Simulation summary

rev-vdW-DF2//r²SCAN+rVV10 run on α-Al₂O₃(0001) slab with a fluorinated surface holding 15.3 F per nm², reaction Al(DME)* + 3 F* → Al vacancy + AlF3(DME)(g) (DME = 1,2-dimethoxyethane) at a top Al atom (originally bonded to 3 O and 3 F), A = 1.37 nm² per surface cell (remark: not checked against measurements; a state may be metastable) finished: ΔE_des of the etch product = 2.33 eV
RPBE//r²SCAN+rVV10 run on Cl-terminated m-HfO₂(1̄11) (9.2 Cl nm⁻²), reaction Hf(THF)2* + 4 Cl* → Hf vacancy + HfCl4(THF)2(g) at a top Hf atom (originally bonded to 4 O and 3 Cl), A = 1.31 nm² per surface cell (remark: not checked against measurements; a state may be metastable; crowded by its periodic images; includes the strain of a crowded layer; may include a rearrangement of the surface) finished: ΔE_des of the etch product = -0.22 eV
HSE06-D3(BJ)//r²SCAN+rVV10 run on α-AlF₃(011̄2) at the pentacoordinated surface site, reaction Al(hfac)* + 2 F* → Al vacancy + AlF2(hfac)(g) at a top Al atom (originally bonded to 5 F), A = 1.92 nm² per surface cell (remark: not checked against measurements) finished: ΔE_des of the etch product = 5.23 eV